Calculated properties

We ran AM05 on tin incorporated on the palladium sublattice in delta-Pd₂Al₃ (1 of 18 replaced) (remark: doubtful: it includes the strain energy of another functional's geometry) and found that its ΔE_sub is 2.90 eV.
When the (101) surface plane of Zr₅Te₄ [I4/m] (film thickness 10.8 Å) is calculated with hybrid DFT (HSE06) (remark: doubtful: it includes the strain energy of another functional's geometry), the surface energy γ is 1.24 J/m².
We ran HSE12 on the (001) surface plane of orthorhombic perovskite SmRhO₃ (film thickness 5.3 Å) and found that its maximum spin magnetic moment on a single atom is 4.902 Bohr magnetons.
We ran DFT (r2SCAN) on NaAlSi [P4/nmm] and found that its density of states within about 0.4 eV of the Fermi energy is 0.110 states/eV per atom.
We ran DFT (r2SCAN) on neutral xenon in an interstitial position in CaInVF₆ [P312] (27-atom cell, μi = μi(pure element)) (remark: doubtful: it includes the strain energy of another functional's geometry) and found that its E_form is 1.94 eV.
We ran hybrid DFT (HSE06) on TlAlSe₂ [I4/mcm] and found that its volume is 26.7 Å^3/atom.
When SrCuCrAs2 [I-4m2] is calculated with DFT (r2SCAN), the net magnetic moment μ is 0.60 μ_B/atom.
We ran DFT (LDA) on CaMg3F8 [Pm-3m] and found that its electron band mass is 0.50 mₑ.